{"formula": "iridium", "sg": "Fm-3m", "case": "S trapped at a vacancy, S next to 8 Ir, including the vacancy's formation, S taken from H2S with release of H2", "xc": "RPBE on rescaled r2SCAN geometries", "remark": "not checked against measurements", "solution energy without ZPE correction [eV]": 2.69, "solution energy including r2SCAN zero-point energy [eV]": 2.60}